formula  system  method  ΔPE at 2.13 fs [eV]  ΔPE at 4.93 fs [eV]  ΔPE at 9.13 fs [eV]  ΔPE at 15.16 fs [eV]
H-terminated Si(100)-(2×1) (one H per dimer atom) after addition of 0.8 HF per nm²  recoil ejection of H from the surface, 3.705 eV primary knock-on atom H, 0.01 Å deeper than the outermost atom, 1 H–Si bond to the slab, directed along the normal toward vacuum, 1.18 nm² cell, 0 K, one simulation  r²SCAN molecular dynamics  1.09  2.47  3.11  3.37